r²SCAN+rVV10 predicts that an O-vacancy–2H complex near the interface of an amorphous Al2O3 overlayer on monolayer WSe2 (in the amorphous Al2O3, 1.7 Å away from interface 1) (remark: one site in one model; includes a wider rearrangement of the stack; not checked against measurements) has a binding energy (positive if bound) relative to 2 separate atoms of interstitial H 4.8 Å into the amorphous Al2O3 (Fermi level at the VBM of monolayer WSe2) of 0.62 eV.